With r2SCAN, we obtain for the 121Sb Mössbauer spectrum of La6Mg23Sb (#225) a Sb isomer shift δ (vs. InSb) of 0.86 mm/s and a Sb quadrupole interaction eQV_zz of 0.00 mm/s.